First-principles data

DFT-r2SCAN predicts that orthorhombic HfPdSi (Pnma) has a formation energy from the elements of -1.0 eV atom⁻¹.

r2SCAN+rVV10 gives tetragonal CaSbSc (P4/nmm) a formation energy from the elements of -1.0 eV atom⁻¹.

r2SCAN+rVV10 predicts that orthorhombic Ce3CuSi2 (Pnma) has a formation energy from the elements of -0.6 eV atom⁻¹.

r2SCAN+rVV10 gives Ti2ZnN (P63/mmc) a formation energy from the elements of -1.2 eV atom⁻¹.

r2SCAN+rVV10 gives tetragonal Cu3TaTe4 (I-42m) a formation energy from the elements of -0.1 eV atom⁻¹.

r2SCAN+U predicts that monoclinic F32LuNi4Y7 (Cm) has a formation energy from the elements of -3.8 eV atom⁻¹.

DFT-r2SCAN predicts that tetragonal S3Sc4Si (I4/mmm) has a formation energy from the elements of -1.8 eV atom⁻¹.

DFT-HSE06 predicts that Sr2H2Te (I4/mmm) has a formation energy from the elements of -1.1 eV atom⁻¹.

DFT-r2SCAN predicts that trigonal Al8LaMg3 (P3m1) has a formation energy from the elements of -0.1 eV atom⁻¹.

r2SCAN+rVV10 gives monoclinic SSe2Zr2 (C2/m) a formation energy from the elements of -1.7 eV atom⁻¹.

DFT-r2SCAN gives orthorhombic B3C2Pu2 (Cmmm) a formation energy from the elements of -0.5 eV atom⁻¹.

DFT-HSE06 predicts that tetragonal garnet CaGeO3 has a formation energy from the elements of -2.4 eV atom⁻¹. When CaGeO3 (triclinic, P-1) is measured, the formation enthalpy is -1285.3 kJ/mol (298 K).

DFT-HSE06 gives AgGeSiAs3 (Cm) a formation energy from the elements of 0.0 eV atom⁻¹.

DFT-PBEsol gives orthorhombic PSi31Y16 (Fmm2) a formation energy from the elements of -0.6 eV atom⁻¹.

DFT-r2SCAN predicts that Ag2Se (Pnma) has a formation energy from the elements of -0.1 eV atom⁻¹. In experiments on Ag2Se (P212121), the formation enthalpy is -37.67 kJ/mol.

r2SCANh predicts that trigonal Ca7Cu16PbS16 (P-3m1) has a formation energy from the elements of -1.1 eV atom⁻¹.

DFT-r2SCAN gives hexagonal Co12P7Y2 (P-6) a formation energy from the elements of -0.7 eV atom⁻¹.

DFT-r2SCAN gives GaRuO4 (P21/c) a formation energy from the elements of -1.5 eV atom⁻¹.

r2SCANh predicts that monoclinic Ca8O40Ti15Zr (Cm) has a formation energy from the elements of -3.4 eV atom⁻¹.

rev-vdW-DF2 gives DySbTe3 (R3m) a formation energy from the elements of -0.7 eV atom⁻¹.

DFT-r2SCAN gives Mg4Pt2AlSi (P-6m2) a formation energy from the elements of -0.7 eV atom⁻¹.

DFT-HSE06 gives orthorhombic Ca23Ge4O32Sn (Amm2) a formation energy from the elements of -2.7 eV atom⁻¹.

DFT-r2SCAN predicts that rhombohedral AgPd4 (R-3m) has a formation energy from the elements of 0.0 eV atom⁻¹.

DFT-r2SCAN predicts that sulvanite Cu3NbSe4 (P-43m) has a formation energy from the elements of -0.6 eV atom⁻¹.